Simulation summary

| crystal | space group | case | method | result |
|---|---|---|---|---|
| WMo | Amm2 | +1.5% uniaxial strain along [010] | PET-OMat-S (machine-learned potential) | strain-induced change in total energy 3.997 meV/atom; uniaxial stress (+ tensile, − compressive) 5.391 GPa |
| HfZrVN3 | P3m1 | +2.25% shear strain between [11-20] and [0001] | PET-MAD-S 1.6 (machine-learned potential) | strain-induced change in total energy 3.018 meV/atom; σ_shear 3.999 GPa |